Computed values

compound	method	μ_spin(W) [μ_B]
monoclinic WO₂	PBE+D3	0.00